Simulation summary

gas-phase complex formed between HfCl4 and SiF(OH)(OSiH3)2 before they react to yield Hf(OSiF(OSiH3)2)Cl3 and HCl, singlet; second reactant: a molecular model of a silanol beside a fluoride; surface modeled: silica | ωB97X-D3(BJ) | entropy with respect to the infinitely separated reactants (298 K, 1 bar) -191.7 J/(mol K) | sum of Hirshfeld charges on the atoms of the first reactant -0.11 e
bare Ir(111), O atom (in CO; bonded to C; one of 2 alike) of the adsorbed product of the step W(CO)5* → W(CO)4* + CO* (earlier: W(CO)6 dissociates at its bond to CO), coverage 0.98 per nm² | RPBE ΔSCF on r2SCAN+rVV10 geometries (remark: its lab check passed, but had no case like this; the product may have lower forms) | O 1s core-level binding energy (CLBE, Fermi-level reference, aligned to one measured peak) 532.05 eV
dissociative electron capture by gaseous InH(OH2) to form atomic hydrogen and In(OH2)⁻ (a loose cluster of fragments) | r2SCAN-D4//ωB97X-D3(BJ) (remark: not checked against measurements) | thermochemical threshold at 0 K 1.93 eV
an isolated pair of neutral B and Fe atoms, lowest electronic state found, head-on collision, by centre-of-mass energy | scalar-relativistic r2SCAN (remark: not checked against measurements) | classical turning point at 1000 eV 0.3127 Å | classical turning point at 3000 eV 0.1918 Å
2H-AlN, native nitrogen interstitial, charge 0, spin 1/2, about Cs symmetry, nucleus: Al with 4 N at 1.84 to 1.87 Å, 1.84 Å from the atom with the most spin | DD-PBE0 on HSE06 geometries | quadrupole coupling constant CQ(²⁷Al) 5.51 MHz | spin-up minus spin-down electron count in the atom's Voronoi cell 0.009 electrons
bilayer of WSSe (S-W-Se from the bottom) in AbA BcB stacking, stacking sequence read from the bottom up, capital letters denote anions | optB86b-vdW (remark: not checked against measurements; sensitive to the choice of valence shells) | interlayer distance between facing atomic planes 3.107 Å
Cl_O in amorphous Ga-Zn oxide (Ga:Zn = 2:1), O site originally coordinated by three Ga atoms at 1.84, 1.86 and 1.87 Å | HSE (remark: a learned potential made the glass; not checked against measurements; one site in one model; the ion has left its site, so it's more like an interstitial near a neutral vacancy) | transition level (+1/-1) below Ec 0.58 eV
the gas-phase dissociation GaMe2(CH2tBu) → GaMe2 + CH2tBu | B2GP-PLYP-D3(BJ)//ωB97X-D3(BJ) (remark: not checked against measurements) | bond dissociation energy at 0 K 3.10 eV
zinc-blende-type AlN alloyed with Si, with cation-site fractions of 12.5% Si and 4.17% compensating vacancies, zero stress, one Al40Si6N48 special quasirandom structure (SQS) | HSE06 on r2SCAN+rVV10 geometries (remark: not checked against measurements) | E_VBM − E_VBM(wurtzite), aligned at the anions -0.03 eV | ΔEc relative to wurtzite (anion-aligned) -1.19 eV
reaction NiCp2(g) + 2 SiH3Cl(g) → NiSi(s) + 2 CpH(g) + SiCl2(g) + 2 H2(g) | ωB97M-V with measured sublimation enthalpies and rev-vdW-DF2's formation energy of the solid (remark: this method missed its lab check) | heat of reaction at 298 K (ΔH) -0.57 eV
reduced-density amorphous InGaZnO4 (ρ = 5.53 g cm⁻³), Ga atom (bonded to 4 O at 1.82 to 1.89 Å) (the higher in coupling of 2 such), defect-free quenched configuration #6 | LAK on r2SCAN geometries (remark: such values missed their lab check; a learned potential made the glass) | ⁷¹Ga quadrupole coupling C_Q (eQV_zz/h) 13.9 MHz
gas-phase dissociation GaMe2(NCO) → GaMe2 + NCO | r2SCAN-D4//ωB97X-D3(BJ) (remark: not checked against measurements) | bond dissociation energy at 0 K 4.55 eV
amorphous InGaO_x (In/Ga = 1/1), In atom (neighbours O at 2.07, 2.10, 2.12 and 2.17 Å; nearest metal Ga at 2.99 Å; 2.06 Å from the defect) with the most spin in its sphere at an O vacancy (charge +1; the missing O was bonded to 3 In and 1 Ga; nearest metals In at 2.1 Å, In at 2.2 Å, In at 2.5 Å, Ga at 3.2 Å and Ga at 3.2 Å) | HSE06 on r2SCAN geometries (remark: not checked against measurements; a learned potential made the glass; this method's Ga and In couplings were 30 to 70% too small in two measured radicals; the isotropic part lacks core polarization; this form is never the stable one in HSE06) | isotropic part of the ¹¹⁵In hyperfine tensor 2218 MHz | principal value of A(¹¹⁵In) with the smallest magnitude 2150 MHz | principal ¹¹⁵In hyperfine coupling constant of intermediate magnitude 2156 MHz | largest-magnitude eigenvalue of the In-115 hyperfine matrix 2349 MHz
gaseous AgCl, name: silver monochloride | ωB97M-V//ωB97X-D3(BJ) | Ag(5s) character of the attached electron's orbital at the anion's equilibrium geometry 75 % | Cl(3p) character of the attached electron's orbital at the anion's equilibrium geometry 9 % | proportion of the added electron's orbital lying outside the occupied shells of the free atoms at the optimized anion geometry 13 % | √⟨r²⟩ of the excess-electron orbital at the anion's equilibrium structure 2.3 Å
gas-phase reaction HfI4 + Si(OCH3)(OSiH3)3 → Hf(OSi(OSiH3)3)I3 + CH3I, second reactant: a molecular model of a methoxy group; surface modeled: silica | PW6B95-D3(BJ)//ωB97X-D3(BJ) (remark: not checked against measurements; another of the model's groups binds in the highest saddle, which may lie too low) | enthalpy of the singlet transition state relative to the separated reactants at 298 K 90.9 kJ/mol
the gas-phase reaction SnMe3(OiPr) → SnMe3 + OiPr | PBE0-D3(BJ) (remark: not checked against measurements) | ΔH_diss(298 K) of the bond 330.6 kJ/mol | entropy of reaction at 298 K and 1 bar 174 J/(mol K)
H_i in a-Ga2O3, sample #6 (180 atoms), Fermi level at the CBM, relative to ½H2 | HISS (remark: a learned potential made the glass; not checked against measurements) | formation energy of the most favorable site in the +1 charge state -0.26 eV | minimum formation energy across sites in the -1 charge state, excluding non-hydride configurations at -1 -0.16 eV
bare TiN(100) versus amorphous SiO2 with 4.1 OH per nm², initial uptake of bis(cyclopentadienyl)ruthenium after the inhibitor butylphosphonic acid (100 Pa; a layer with a one-molecule gap in each cell wherever it stays), P_prec = 10 Pa | transition-state theory on rev-vdW-DF2//r2SCAN+rVV10 (no better than guessing on published processes) (remark: this method missed its lab check on sticking probabilities; first steps on ideal surfaces, not a film's selectivity; one patch of a glass that a learned potential made; the slab has a lower form; this approach missed its lab check on selectivity; uptake on TiN(100) may be too low) | log₁₀ of the uptake-rate ratio of TiN(100) to SiO2 at 150 °C -12.2 | log₁₀ of the uptake-rate ratio of TiN(100) to SiO2 at 250 °C -9.6 | log₁₀ of the uptake-rate ratio of TiN(100) to SiO2 at 350 °C -7.8
a-In–Ga–Zn–O with cation ratio In:Ga:Zn = 1:1:4, In atom (bonded to 5 O; 3.46 Å from the defect) at interstitial H (charge -1; as a hydroxyl; nearest metals Zn at 2.5 Å, Zn at 2.5 Å, Zn at 2.5 Å, Zn at 2.6 Å and Zn at 3.1 Å) | HSE06 on r2SCAN geometries (remark: such values missed their lab check, which had only other elements; a learned potential made the glass; metals trap two of the electrons, and in HSE06 such forms are almost never as stable as charge +1) | ¹¹⁵In NMR quadrupolar coupling parameter C_Q 265 MHz
amorphous indium gallium oxide (In:Ga = 1:2 in atomic ratio) with interstitial hydrogen, sample #3 (180 atoms), Fermi level at the CBM, relative to ½H2 | r²SCAN (remark: a learned potential made the glass; not checked against measurements) | formation energy of the most favorable site in the +1 charge state -0.88 eV | minimum formation energy across sites in the -1 charge state, excluding non-hydride configurations at -1 0.85 eV | formation energy of a hydroxyl with two nearby trapped electrons at the most stable site in charge state -1 0.69 eV
ZrSi2 in Cmcm, (001) surface, axes: 3.7 × 14.8 × 3.7 Å | rev-vdW-DF2 (remark: not checked against measurements) | surface formation energy 1.66 J m-2
aqueous [Sn(H2PO4)(H2O)4]⁺, roughly square pyramidal, singlet, ligand bound by 1 phosphoryl O, protonated at phosphoryl O ×2; ligand, in any protonation state: phosphate | ωB97M-V/SMD//B3LYP-D4 with no outer waters | Wiberg bond order from Sn to the ligand's phosphoryl O 0.45 | lowest Sn–OH2 Wiberg bond index 0.23 | highest Wiberg bond index (WBI) between Sn and a coordinated water molecule 0.25
adsorbed layer of CN on Si-terminated NbSi2(10-12), simulation cell of 1.53 nm² in the surface plane | rev-vdW-DF2 (remark: the surface itself rearranges; may be far too high, as forms that rebuild the surface were set aside) | Φ at 12.4 adsorbates per nm² 7.22 eV | average net Bader charge on each adsorbate at 12.4 nm^-2 -1.69 e
4H-SiC(000-1) with single-bilayer steps and hydrogen passivation everywhere but the reaction site, reaction SiH3* → SiH2* + H* (decomposition of an adsorbed fragment; the group's H moves to a surface Si atom that is two bonds from its site) at two neighbouring atoms of a step's edge (Si-SiH3 and bare Si), 2.62 nm² slab cell | ωB97M-V//r2SCAN+rVV10 with a CCSD(T) cluster correction (remark: not checked against measurements) | energy of the products relative to the reactants -0.12 eV